First-principles data

Crystal, Symmetry, System, Functional, Result
TiCo, No. 221, -, r²SCAN, density of states within about 0.4 eV of the Fermi energy 0.630 states/eV per atom; spin polarization ratio near the Fermi energy 64.65 %; largest on-site spin moment 1.277 μ_B
B2 RuAl, No. 221, "Ge-for-Al substitution, 1-in-16 replacement", GGA-PBEsol, density of states within about 0.4 eV of the Fermi energy 0.697 states/eV per atom